DFT results

r2SCAN meta-GGA gives Sc₂P₃N₇ (P4̄2₁m) an electric field gradient (EFG) Vzz at scandium nuclei of -4.16 ×10²¹ V/m², a ηQ(Sc) of 0.02, an absolute value of the nuclear quadrupole coupling constant of scandium of 22.1 MHz and a maximum scandium nuclear quadrupole resonance (NQR) frequency of 4.74 MHz.

r2SCAN meta-GGA predicts that Y2Ge3 (P4/mbm) has an optical absorption per unit volume of a small spherical particle in water between 400 and 700 nm of 14 μm²/μm³ and an optical absorption per unit volume of a small spherical particle in water between 700 and 1350 nm of 4.9 μm²/μm³.

r²SCAN + SOC gives BaIn₂ThTe₄ (P2/m) a hole-band spin splitting of 0.00 meV, a linear-in-k valence-band spin-splitting parameter of 0.00 eV Å, a spin splitting of the conduction band of 0.00 meV and a conduction-band spin-splitting coefficient α of 0.00 eV Å.

r2SCAN meta-GGA gives La₄RhAgAu₂ (R3̄m) a bare intraband plasma frequency ħω_p of 4.25 eV, a minimum unscreened ħω_p over polarizations of 4.03 eV, a lowest plasmon energy of 10.91 eV, an αs (opaque sample) of 43 %, a visible light transmission (VLT) through a 10 nm film of 27 % and a width of the hyperbolic region of 0.00 eV.

r2SCAN meta-GGA gives Na2CuRhO4 (P2/m) a mean atomic volume of 10.4 Å3/atom.

r2SCAN meta-GGA gives TiPt₇ (I4/mmm) a bare intraband plasma frequency ħω_p of 4.18 eV, a minimum unscreened ħω_p over polarizations of 2.86 eV, a −ε′/ε″ (633 nm) of 0.46, an αs (opaque sample) of 29 %, a visible light transmission (VLT) through a 10 nm film of 14 % and a width of the hyperbolic region of 0.00 eV.

r2SCAN meta-GGA gives Sr6CuAg2 (C2/m) a product of resistivity and electron mean free path along the least favourable axis of 31.1 ×10⁻¹⁶ Ω m².

r2SCAN meta-GGA predicts that HfIrCu₄ (F4̄3m) (remark: metallic, and in good metals electrons carry most of the heat) has an electronic thermal conductivity from the Wiedemann–Franz law at 300 K of 20 W/(m·K), a Pugh's ratio B/G of 2.78, a longitudinal sound velocity of 4.74 km/s, a speed of sound (transverse waves) of 2.34 km/s, a mean sound velocity vm of 2.62 km/s, a Debye temperature of 332 K and a theoretical minimum κL of 0.94 W/(m·K).

r²SCAN+U predicts that BaMgVF7 (P21/c) has a formation energy per atom of -3.73 eV per atom.

r²SCAN+rVV10 gives ZnInSb₂ (I4̄2d) a formation energy per atom of -0.04 eV per atom.

r2SCAN meta-GGA predicts that Ca₂CuAg (Amm2) has a minimum Cu–Ag interatomic distance of 2.64 Å, a minimum Ca–Ag interatomic distance of 3.08 Å and a minimum Ca–Cu interatomic distance of 3.09 Å.

r2SCAN meta-GGA predicts that Y2W2O9 (P21/c) has an elastic tensor component C46 of 1.3 GPa.

HSE06 hybrid DFT predicts that Cs₄Pm₃TbSe₈ (R3̄m) (remark: 4f levels left out) has a calculated band-gap energy of 2.54 eV.

r2SCAN meta-GGA predicts that Ti₆Nb₂Bi (P2₁/m) has a partial DOS of Ti 3d states at EF per eV and Ti atom of 0.90, a partial DOS of Nb 4d states at EF per eV and Nb atom of 0.69, a partial DOS of Bi 6s states at EF per eV and Bi atom of 0.018 and a partial DOS of Bi 6p states at EF per eV and Bi atom of 0.14.

r2SCAN meta-GGA gives Mg₃Cu₈Ge (R3m) a mean atomic volume of 13.8 Å3/atom.

r2SCAN meta-GGA gives La₆Ga₂Sn (Immm) a volume dependence of the magnetic moment, ∂ln m/∂ln V of -6.85 and an incompressibility K of 36.9 GPa.

r²SCAN+rVV10 gives indium antimony telluride (Immm) a product of resistivity and electron mean free path along the least favourable axis of 19.7 ×10⁻¹⁶ Ω m².

r2SCAN meta-GGA gives ZrRuGa (P-62m) an optical absorption per unit volume of a small spherical particle in water between 400 and 700 nm of 9.8 μm²/μm³ and an optical absorption per unit volume of a small spherical particle in water between 700 and 1350 nm of 2.7 μm²/μm³.

r2SCAN meta-GGA gives Zn₂GeSiP₄ (I4̄) a hole eff. mass (ab plane) of 0.47 m0 and a c-axis hole effective mass of 0.42 m0.

r²SCAN+rVV10 gives Na₃AlBr₆ (Cmc2₁) an electron density-of-states effective mass of 0.39 m0, an effective conduction band density of states (300 K) of 6.2e+18 cm^-3, an energy distance from the lowest conduction band to the next of 1.01 eV, an effective mass (holes) of 6.5 m0, a hole density-of-states effective mass of 7.1 m0 and a valence band effective density of states Nv at 300 K of 4.8e+20 cm^-3.

r²SCAN+rVV10 gives C₁₁H₁₁NO₃S (P1̄) an electron occupation of the 2p subshell per nitrogen atom of 3.3, a centre of gravity of the occupied N 2p states with respect to the top of the valence band of -6.20 eV, an electron occupation of the 3p subshell per sulfur atom of 3.9 and a centre of gravity of the occupied S 3p states with respect to the top of the valence band of -3.50 eV.

r2SCAN meta-GGA predicts that BaPtPbH₂ (P6₃/mmc) has a total ms (with SOC) of 0.49 μB per formula unit.

r2SCAN meta-GGA gives ZrCuAl (P6̄2m) a minimum Cu–Al interatomic distance of 2.53 Å and a minimum Zr–Cu interatomic distance of 2.74 Å.

r2SCAN meta-GGA predicts that Cs2PbZr3O8 (R3m) has an energy separation between the two highest valence bands of 0.16 eV.